DFT results

We ran r2SCAN meta-GGA on trigonal InGa5AsSb5 (P3m1) and found that its lattice constant a is 4.336 Å and its lattice constant c is 21.27 Å.
We ran r²SCAN+D3(BJ) on the As(Se) defect (site 1 of 3) in trigonal TaSn2S3Se3 (P3m1) (1 out of 12) and found that its lattice constant a is 3.630 Å, its lattice constant c is 18.32 Å, its mean distance from the doped site to its 3 nearest neighbours is 2.669 Å and its change in volume per atom is -0.164 %.